Formula & Symmetry & Functional & Remark & Average electron effective mass [m_0] \\
\hline
lead tin mercury selenide Pb$_2$Sn$_3$HgSe$_6$ & Cm & rVV10 & doubtful & 0.18 \\